Calculations on La4In5Se13 (Pbam) with GGA-PBEsol yield a density of states within about 0.4 eV of the Fermi level of 0.163 states/eV per atom, a shear modulus (Hill average) of 22.48 GPa, a Young's modulus (Hill average) of 60.11 GPa, a Poisson's ratio (Hill average) of 0.337, a longitudinal speed of sound in a polycrystal of 3.845 km/s and a transverse speed of sound in a polycrystal of 1.906 km/s. Calculations on BaSrCa2Zn4Sn4 (C2/m) with GGA-PBEsol (remark: doubtful) yield a density of states within about 0.4 eV of the Fermi level of 0.268 states/eV per atom. With GAM, we obtain for NiVO$_{4}$ (Imma) (+1.2% biaxial strain in the (001) plane) a density of states within about 0.4 eV of the Fermi level of 0.487 states/eV per atom, a spin polarisation near the Fermi level of -11.59 % and a largest spin moment on one atom of 0.942 μB. With r²SCAN, we obtain for spinel CuCr$_{2}$Te$_{4}$ (spins parallel) a density of states within about 0.4 eV of the Fermi level of 0.267 states/eV per atom, a spin polarisation near the Fermi level of 31.33 % and a largest spin moment on one atom of 2.893 μB. In the lab, CuCr2Te4 (spinel, Fd-3m) shows an ordered moment of 1.982 μB (for Cr, 298 K, B site). With GGA-PBEsol, we obtain for Ta$_{3}$Nb$_{2}$CrC$_{6}$ (P3m1) (-3% uniaxial strain along [1-100]) a density of states within about 0.4 eV of the Fermi level of 0.405 states/eV per atom, a spin polarisation near the Fermi level of 16.27 %, a largest spin moment on one atom of 1.549 μB, an energy relative to the unstrained cell of 14.80 meV/atom and a uniaxial stress, positive in tension of -14.79 GPa. Calculations on AlB2-type manganese diboride (+2.25% shear strain between [1-100] and [0001]) with HSE yield a density of states within about 0.4 eV of the Fermi level of 0.070 states/eV per atom. With SOGGA11, we obtain for Sc$_{4}$Pd$_{4}$SnPb (P4/mnc) a density of states within about 0.4 eV of the Fermi level of 0.512 states/eV per atom. With rVV10, we obtain for W$_{5}$AlN$_{6}$ (P3m1) a density of states within about 0.4 eV of the Fermi level of 0.565 states/eV per atom. With HSE, we obtain for Ni$_{8}$AuInSn$_{2}$ (P3m1) (at 16 GPa) a density of states within about 0.4 eV of the Fermi level of 0.396 states/eV per atom. Calculations on tantalum arsenide (Cmcm) with AM05 yield a density of states within about 0.4 eV of the Fermi level of 0.476 states/eV per atom. Calculations on Sc$_{6}$CuAuAl$_{4}$ (I4/mmm) with optB88-vdW yield a density of states within about 0.4 eV of the Fermi level of 0.735 states/eV per atom. Calculations on SrMnZn$_{3}$ (Pm-3m) with DFT-LDA (remark: not the ground state) yield a density of states within about 0.4 eV of the Fermi level of 0.983 states/eV per atom and a largest spin moment on one atom of 2.444 μB. With HISS, we obtain for MoNbS$_{4}$ (Amm2) a density of states within about 0.4 eV of the Fermi level of 0.315 states/eV per atom. With HSE, we obtain for Hf$_{3}$Fe$_{2}$Ni (I4/mmm) (I4/mmm order with 67% unlike pairs) a density of states within about 0.4 eV of the Fermi level of 0.453 states/eV per atom. With r²SCAN, we obtain for CoPtZrSi2 (F222) a density of states within about 0.4 eV of the Fermi level of 0.554 states/eV per atom. With r2SCAN+SOC, we obtain for Sb$_{3}$Te$_{4}$ (P6$_{3}$/m) a density of states within about 0.4 eV of the Fermi level of 0.480 states/eV per atom.